First-principles data

At the ωB97M-V/C-PCM//B3LYP-D4 level, the Si(OH)$_3$-CH$_3$ + H$_2$O$_2$ reaction in water (Si–C bond oxidation, low-k OSG cluster model) (3 extra explicit H2O, [etchant] = 1 M, multistep oxidation pathway) (remark: this method missed its lab check; probably too high, as this functional overestimates saddles with a long O-O bond) shows a ΔG‡(25 °C, largest rise from reactants or any earlier minimum) of 175.6 kJ/mol and a log10 of the reaction rate per bond in 1/s from the Eyring equation at 25 °C with 1 M etchant of -18.0.
At the RPBE level, Ru on Al's site in B2 NiAl (Pm-3m) (remark: not checked against measurements) shows a diagonal component of the isotropic elastic dipole tensor, P$_{11}$ = P$_{22}$ = P$_{33}$ (positive for lattice expansion) of 1.4 eV.
At the rev-vdW-DF2//r2SCAN+rVV10 level, (1,3-cyclohexadiene)(p-cymene)ruthenium adsorbed on AlN(0001) with 75% of the surface Al atoms bearing NH$_2$ and 25% bearing NH$_3$ (surface cell area 1.00 nm²) (remark: not checked against measurements; crowded by its periodic images; the polar slab has an unscreened field) shows an adsorption energy for molecular (undissociated) adsorption, negative if favorable of -0.78 eV.
At the HSE06 level, zinc-blende InP (F-43m) shows a radial distance R of the 4 nearest In atoms from P of 2.56 Å and a force constant k of the P–In stretch (4 nearest In atoms) of 5.8 eV/Å².
At the r2SCAN level, polar orthorhombic (Pca21) ZrO$_2$ with In on 12.5% of the cation sites and compensating vacancies on 3.12% of the O sites (all stresses relaxed to zero, one SQS model Zr$_{28}$In$_4$O$_{62}$, homogeneous (not domain-wall) switching with polar and spacer layers swapped) (remark: the same calculation in r2SCAN+rVV10 missed its lab check; real films switch at far lower fields) shows an E$_c$ (intrinsic, max. path slope, forward) of 6.7 MV/cm and a backward intrinsic coercive field (maximum-slope estimate from the switching path) of 6.7 MV/cm.
According to RPBE//r2SCAN+rVV10, the reaction Ru(EtCp)(dmpd) → Ru(dmpd)* + EtCp* (Ru(EtCp)(dmpd) = (2,4-dimethylpentadienyl)(ethylcyclopentadienyl)ruthenium) on bare Mo(110) (1.12 nm² cell) (remark: r2SCAN+rVV10 missed its lab check on barriers; a higher saddle may lie on the way) has an apparent activation energy relative to the separated reactants of 0.86 eV and a maximum barrier from a local minimum on the reaction path of 1.69 eV.
According to B3LYP-D4/C-PCM, the first intermediate in the aqueous cleavage of the Si-Si bond of SiH2(OH)-SiH2PH2 (a cluster model of phosphorus-doped silicon) by HF2⁻ (3 further explicit waters, etchant at 1 mol/L, associative path; at this point: adduct) has a d(Si–Si) for the bond to the leaving group of 2.358 Å, a new Si–F bond length of 1.775 Å and a new bond–leaving group bond angle of 89 degrees.
At the r2SCAN level, wurtzite AlN with In on 33.3% of the cation sites ((0001) film at -2% biaxial strain, one quasi-random Al32In16N48 cell, uniform polarization reversal through the layered hexagonal structure) (remark: the same calculation in r2SCAN+rVV10 missed its lab check; real films switch at far lower fields) shows an E$_c$ (intrinsic, max. path slope, forward) of 53.7 MV/cm and a backward intrinsic coercive field (maximum-slope estimate from the switching path) of 54.9 MV/cm.